DFT results

r2SCAN gives the (110) face of Fe-Pt-Ni compound FePtNi2 in Pmmm (8.4 Å film) (remark: doubtful: it includes the strain energy of another functional's geometry) a surface energy γ of 1.9 J/m².
rev-vdW-DF2 gives HfSeTe in P3m1 a N(E) within ~0.2 eV of E_F of 0.151 states/eV per atom and a mean Fermi speed of 3.567 10⁵ m/s.